Computed values

Q: What does PET-OMAD-S (machine-learned potential) give for CaCu5-type LaCu₅ (#191) (remark: without LO-TO splitting)?
A: The highest optical phonon frequency at Γ is 239 cm⁻¹.